DFT results

C40 HfSn2 | DFT-r2SCAN | formation energy -0.26 eV/atom